Cs2HfBrI5 (I4mm) by r2SCAN => lattice constant a 8.321 Å, lattice constant c 11.57 Å, density 4.805 g/cm³, mean distance to the nearest neighbour 3.081 Å
W2Co (I4/mcm) by r2SCAN => lattice constant a 5.938 Å, lattice constant c 4.743 Å, density 16.94 g/cm³, mean distance to the nearest neighbour 2.476 Å
LiAgAl2Se4 (No. 121) by r2SCAN => lattice constant a 5.541 Å, lattice constant c 12.36 Å, density 4.243 g/cm³, mean distance to the nearest neighbour 2.455 Å, shortest distance from Al to its first shell of neighbours 2.411 Å, longest distance from Al to its first shell of neighbours 2.411 Å
V6IrAu (No. 200) by r2SCAN => lattice constant a 4.794 Å, density 10.47 g/cm³, mean distance to the nearest neighbour 2.422 Å
Sn3Si7 (I-4m2) by r2SCAN => lattice constant a 4.059 Å, lattice constant c 29.17 Å, density 3.821 g/cm³, mean distance to the nearest neighbour 2.471 Å, shortest distance from Sn to its first shell of neighbours 2.561 Å, longest distance from Sn to its first shell of neighbours 2.740 Å
rock-salt GaN (Fm-3m) by r2SCAN => lattice constant a 4.225 Å, density 7.376 g/cm³, mean distance to the nearest neighbour 2.112 Å, shortest distance from N to its first shell of neighbours 2.112 Å, longest distance from N to its first shell of neighbours 2.112 Å [experiment: GaN (wurtzite, P63mc): density 6.09 g/cm³ (300 K)]
GaAlN2 (No. 156) by PBEsol => lattice constant a 3.146 Å, lattice constant c 5.096 Å, density 4.741 g/cm³, mean distance to the nearest neighbour 1.909 Å, shortest distance from Al to its first shell of neighbours 1.898 Å, longest distance from Al to its first shell of neighbours 1.906 Å
chalcopyrite AgInSe2 (I-42d), +1.5% biaxial strain in the (110) plane by HSE06 => lattice constant a 6.172 Å, lattice constant c 12.07 Å, density 5.501 g/cm³, mean distance to the nearest neighbour 2.630 Å, shortest distance from Ag to its first shell of neighbours 2.685 Å, longest distance from Ag to its first shell of neighbours 2.698 Å [experiment: unstrained AgInSe2 (chalcopyrite, I-42d): a = 6.102, c = 11.69 Å (298 K), density 5.8 g/cm³]